Formula; Case; Theory; Remark; Result
amorphous In-Ga-Zn oxide (In:Ga:Zn = 2:2:1); "In atom (bonded to 5 O; 2.77 Å from the defect) at interstitial H (charge -1; as a hydroxyl; nearest metals In at 2.6 Å, In at 2.8 Å, In at 2.9 Å, Ga at 3.0 Å and In at 3.1 Å)"; r2SCAN meta-GGA; "such values missed their lab check, which had only other elements; a learned potential made the glass; the structure isn't a minimum in HSE06; metals trap two of the electrons, and in HSE06 such forms are almost never as stable as charge +1; includes a lasting rearrangement of the glass"; "¹¹⁵In quadrupolar coupling constant C_Q -337 MHz; EFG asymmetry parameter η 0.20"
Al adatom on the AuAl(001) surface terminated by Al atoms (bulk space group P21/m); ideal cut, lowest-energy termination, cell with β = 92°; RPBE + transition-state theory with r2SCAN vibrations; "the same calculation in r2SCAN missed its lab check on pure metals' adatoms; its lowest form is Al on Au's site plus Au adatom; this ideal face wouldn't be stable in equilibrium"; log10[Dd (cm²/s)] along [010] at T = 300 °C -5.5
ring opening of adsorbed cyclo[CCCHCH(O)CHCH] to CCHCH(O)CHCHC* on Ru(10-15); -; harmonic transition-state theory on optB88-vdW//rev-vdW-DF2; the same calculation in rev-vdW-DF2 missed its lab check on barriers; "log10 of the rate constant of the forward reaction in s⁻¹ at 200 °C 4.3; log10 of the rate constant of the forward reaction in s⁻¹ at 300 °C 5.9; log10 of the rate constant of the forward reaction in s⁻¹ at 400 °C 7.0; log10 of the reverse rate constant in s⁻¹ at 300 °C 4.5"
gas-phase reaction MoOF4 + Si(NH2)4 → MoO(NHSi(NH2)3)F3 + HF; "second reactant: a molecular model of an amino group; surface modeled: silicon nitride"; transition-state theory with Eckart tunneling on r2SCAN-D4//ωB97X-D3(BJ); "not checked against measurements; part of the path wasn't followed, so the barrier may be higher"; "log₁₀ of the second-order rate constant (cm³ molecule⁻¹ s⁻¹) in the infinite-pressure limit at 100 °C -16.4; log₁₀ of the second-order rate constant (cm³ molecule⁻¹ s⁻¹) in the infinite-pressure limit at 200 °C -15.9; log₁₀ of the second-order rate constant (cm³ molecule⁻¹ s⁻¹) in the infinite-pressure limit at 300 °C -15.6; log₁₀ of the second-order rate constant (cm³ molecule⁻¹ s⁻¹) in the infinite-pressure limit at 400 °C -15.3"
otherwise H-covered Si(001)-2×1; "reaction SbH3(g) → SbH2* + H* (dissociative adsorption; SbH2 goes to the Ge atom and H to the Si atom) at the two atoms of one dimer (bare Si and bare Ge), 2.36 nm² cell"; r2SCAN+rVV10; this method missed its lab check on barriers; "surface reaction barrier from the adsorbed reactant, E_act 0.33 eV; apparent activation energy (TS relative to the separated reactants) -0.52 eV; reverse activation barrier Ea(rev) 2.03 eV"
gas-phase dissociative ionization e⁻ + n-C5H12 → nBu⁺ (rearranged) + CH3 + 2 e⁻; parent molecule: pentane; B2GP-PLYP-D3(BJ)//ωB97X-D3(BJ); this method's mean absolute error is over its lab check's limit; thermochemical reaction threshold ΔE(0 K) 10.71 eV
oxygen vacancy near the a-HfO2/a-In3GaZn2O8 interface; 2.9 Å into the amorphous In3GaZn2O8 from interface 1, total charge +1, reaction: H in the O vacancy → the vacancy + H on a nearby anion; HSE06 + transition-state theory with a kT/h prefactor; "one path at one site in one model; not checked against measurements"; "log10 of the forward rate constant (s⁻¹) from the ZPE-corrected barrier at 125 °C -1.5; log10 of the forward rate constant (s⁻¹) from the ZPE-corrected barrier at 400 °C 4.6"
F-covered Al(100) at a coverage of 25.1 F atoms/nm², starting from the clean surface; reaction 1/2 F2(g) → F(surface), 1.27 nm² cell; RPBE//r2SCAN+rVV10; "r2SCAN+rVV10 missed its lab check; a rebuilt layer, which a real surface needn't reach"; "cumulative average reaction energy up to this coverage, starting from zero -4.37 eV; incremental reaction energy, averaged from 18.9 per nm² up to this coverage -4.65 eV"